Simulation summary

| Formula | System | Functional | Remark | Result |
|---|---|---|---|---|
| bare W(110) | reaction Si(nPr)Cl3 → SiC3H7* + Cl* + Cl* + Cl* (Si(nPr)Cl3 = trichloro(propyl)silane), 1.13 nm² cell, gas at 10 Pa | transition-state theory on r2SCAN+rVV10 | this method missed its lab check on sticking probabilities; a higher saddle may lie on the way; an approximate top, which may be no true saddle; with estimated vibrations | common logarithm of the net per-site reaction rate in s⁻¹ at 150 °C, competition from other reactions ignored 4.3; common logarithm of the net per-site reaction rate in s⁻¹ at 250 °C, competition from other reactions ignored 4.2; common logarithm of the net per-site reaction rate in s⁻¹ at 350 °C, competition from other reactions ignored 4.1; common logarithm of the net per-site reaction rate in s⁻¹ at 450 °C, competition from other reactions ignored 3.8 |
| silicon in place of an titanium atom in amorphous Ti₄₇N₃₃O₂₀ | mean over sites | RPBE on r2SCAN geometries | not checked against measurements; a learned potential made the glass | ΔE_sub, reference: bulk Si, bulk Ti 2.94 eV |